Within r²SCAN, CaRuO3 (space group I4/mcm) is found to have a density of 5.465 g/cm³, a mean distance to the nearest neighbour of 2.064 Å, a lattice constant a of 5.391 Å, a lattice constant c of 7.911 Å and a mean distance from the Ca site to its 12 nearest neighbours of 2.747 Å.
TeSe (space group P1) (P1 order with 67% unlike pairs) was studied in PBEsol, where its density equals 6.177 g/cm³, its mean distance to the nearest neighbour equals 2.620 Å, its lattice constant a equals 4.177 Å, its lattice constant b equals 6.898 Å and its lattice constant c equals 6.914 Å.